DFT results

AlZr$_{5}$Sb$_{3}$ (space group P6$_{3}$/mcm), aluminum-site silicon, 1-in-4 replacement by DFT (LDA) => DOS within ~0.4 eV of E$_{F}$ 0.470 states/eV per atom
Cd$_{8}$Se$_{5}$Te$_{3}$ (space group Pm), selenium-site antimony (site 1 of 5), 1-in-10 replacement by DFT (PBEsol) => theoretical occupied-unoccupied gap 0.000 eV
Ga$_{2}$InAs$_{2}$Sb (space group Imm2), (100)-oriented surface, slab thickness = 4.2 Å by DFT (LDA) => theoretical smallest direct gap 1.442 eV
Cs2TaSBr5 (space group I4mm), I_Br (site 2 of 2), sublattice concentration 1/20 by optB88-vdW => theoretical largest gap near E$_{F}$ 1.614 eV, theoretical occupied-unoccupied gap 1.614 eV
CoPt3Ni3 (space group R3m) by DFT (PBEsol) => softest optical mode frequency at q = 0 (negative if unstable) 44.84 1/cm
TaHf$_{2}$Ca$_{3}$N$_{6}$ (space group C2/m) by DFT (PBEsol) => softest optical mode frequency at q = 0 (negative if unstable) 92.90 1/cm
AuZr$_{8}$ (space group I4/mmm) by r²SCAN+SOC (remark: doubtful: it includes the strain energy of another functional's geometry) => ΔE$_{f}$ -0.09 eV per atom
BiAlSe (space group P2$_{1}$/m) by HSE06+D3 => theoretical band gap 1.05 eV
HgCd$_{2}$BeTe$_{4}$ (space group I-42m) by DFT (r2SCAN) => bulk modulus 44 GPa
TiNbSi4 (space group C2/m), (001) surface, 14.3 Å film by DFT (LDA) => E$_{vac}$ − E$_{F}$ 4.47 eV
PdRb$_{2}$Br$_{4}$Cl$_{2}$ (space group I4/mmm) by sX-LDA (remark: doubtful) => hole effective mass (harmonic mean over directions) 1.234 m_e
ScZr8 (space group P6/mmm), (10-10) surface, 22.3 Å film by r²SCAN+SOC (remark: doubtful: it includes the strain energy of another functional's geometry) => E$_{surf}$ 1.98 J m-2